First-principles data

compound & space group & theory & result \\
\hline
SnS & #129 & r²SCAN+SOC & magnitude of the valence-band spin splitting 0.00 meV; coefficient α of the SOC-induced valence-band spin splitting 0.00 eV Å; energy separation of the spin-split conduction bands 0.00 meV; conduction band spin splitting parameter α$_{c}$ 0.00 eV Å \\
AuK$_{4}$BrCl$_{2}$ & #10 & r²SCAN+SOC & magnitude of the valence-band spin splitting 0.00 meV; coefficient α of the SOC-induced valence-band spin splitting 0.00 eV Å; energy separation of the spin-split conduction bands 0.00 meV; conduction band spin splitting parameter α$_{c}$ 0.00 eV Å \\
AuAlTe2 & P42/m & r²SCAN+SOC & magnitude of the valence-band spin splitting 0.00 meV; coefficient α of the SOC-induced valence-band spin splitting 0.00 eV Å; energy separation of the spin-split conduction bands 0.00 meV; conduction band spin splitting parameter α$_{c}$ 0.00 eV Å \\
SnInAuS$_{3}$ & #63 & r²SCAN+SOC & magnitude of the valence-band spin splitting 0.00 meV; coefficient α of the SOC-induced valence-band spin splitting 0.00 eV Å; energy separation of the spin-split conduction bands 0.00 meV; conduction band spin splitting parameter α$_{c}$ 0.00 eV Å \\
Pb$_{2}$AgIBr$_{4}$ & #12 & r²SCAN+SOC & magnitude of the valence-band spin splitting 0.00 meV; coefficient α of the SOC-induced valence-band spin splitting 0.00 eV Å; energy separation of the spin-split conduction bands 0.00 meV; conduction band spin splitting parameter α$_{c}$ 0.00 eV Å \\
Cs2SeS4 & C2/m & r²SCAN+SOC & magnitude of the valence-band spin splitting 0.00 meV; coefficient α of the SOC-induced valence-band spin splitting 0.00 eV Å; energy separation of the spin-split conduction bands 0.00 meV; conduction band spin splitting parameter α$_{c}$ 0.00 eV Å \\
Ta$_{7}$BiO$_{19}$ & #188 & r²SCAN+SOC & magnitude of the valence-band spin splitting 32 meV; energy separation of the spin-split conduction bands 140 meV; conduction band spin splitting parameter α$_{c}$ 0.48 eV Å \\
Ti$_{2}$N$_{2}$BrCl & #25 & r²SCAN+SOC & magnitude of the valence-band spin splitting 0.00 meV; energy separation of the spin-split conduction bands 0.00 meV \\
SO$_{3}$ & #14 & r²SCAN+SOC & magnitude of the valence-band spin splitting 0.00 meV; coefficient α of the SOC-induced valence-band spin splitting 0.00 eV Å; energy separation of the spin-split conduction bands 0.00 meV; conduction band spin splitting parameter α$_{c}$ 0.00 eV Å \\
Pb(PF6)F & P-1 & r²SCAN+SOC & magnitude of the valence-band spin splitting 0.00 meV; coefficient α of the SOC-induced valence-band spin splitting 0.00 eV Å; energy separation of the spin-split conduction bands 0.00 meV; conduction band spin splitting parameter α$_{c}$ 0.00 eV Å \\
Au$_{2}$Cs$_{3}$O$_{4}$ & #5 & r²SCAN+SOC & magnitude of the valence-band spin splitting 39 meV; coefficient α of the SOC-induced valence-band spin splitting 0.16 eV Å; energy separation of the spin-split conduction bands 15 meV \\
ZnGa2S4 & P-42m & r²SCAN+SOC & magnitude of the valence-band spin splitting 0.00 meV; energy separation of the spin-split conduction bands 0.00 meV \\
C$_{6}$H$_{2}$Ag$_{2}$N$_{2}$O$_{4}$ & #78 & r²SCAN+SOC & magnitude of the valence-band spin splitting 10 meV; coefficient α of the SOC-induced valence-band spin splitting 0.10 eV Å; energy separation of the spin-split conduction bands 0.00 meV \\
Rb5Br4Cl & I4/mmm & r²SCAN+SOC & magnitude of the valence-band spin splitting 0.00 meV; coefficient α of the SOC-induced valence-band spin splitting 0.00 eV Å; energy separation of the spin-split conduction bands 0.00 meV; conduction band spin splitting parameter α$_{c}$ 0.00 eV Å \\
TaK$_{3}$Po$_{3}$Se & #160 & r²SCAN+SOC & magnitude of the valence-band spin splitting 1 meV; coefficient α of the SOC-induced valence-band spin splitting 0.06 eV Å; energy separation of the spin-split conduction bands 0.00 meV \\
BaCaSn & P63mc & r²SCAN+SOC & magnitude of the valence-band spin splitting 63 meV; energy separation of the spin-split conduction bands 0.00 meV; conduction band spin splitting parameter α$_{c}$ 0.24 eV Å \\
IrScCl$_{6}$ & #5 & r²SCAN+SOC & magnitude of the valence-band spin splitting 52 meV; energy separation of the spin-split conduction bands 35 meV \\
LiGaPO$_{4}$F & #2 & r²SCAN+SOC & magnitude of the valence-band spin splitting 0.00 meV; coefficient α of the SOC-induced valence-band spin splitting 0.00 eV Å; energy separation of the spin-split conduction bands 0.00 meV; conduction band spin splitting parameter α$_{c}$ 0.00 eV Å \\
Ba$_{4}$Si$_{2}$Te$_{5}$Se$_{3}$ & #1 & r²SCAN+SOC & magnitude of the valence-band spin splitting 0.00 meV; energy separation of the spin-split conduction bands 5 meV \\
BaOHBr & #186 & r²SCAN+SOC & magnitude of the valence-band spin splitting 0.00 meV; energy separation of the spin-split conduction bands 0.00 meV \\
Li3AtBr2 & Cc & r²SCAN+SOC & magnitude of the valence-band spin splitting 0.00 meV; energy separation of the spin-split conduction bands 0.00 meV \\
KAlPH & P63mc & r²SCAN+SOC & magnitude of the valence-band spin splitting 0.00 meV; energy separation of the spin-split conduction bands 0.00 meV \\
C$_{3}$H$_{12}$BN & #160 & r²SCAN+SOC & magnitude of the valence-band spin splitting 0.00 meV; energy separation of the spin-split conduction bands 0.00 meV \\
POF & P21 & r²SCAN+SOC & magnitude of the valence-band spin splitting 0.00 meV; energy separation of the spin-split conduction bands 10 meV; conduction band spin splitting parameter α$_{c}$ 0.05 eV Å \\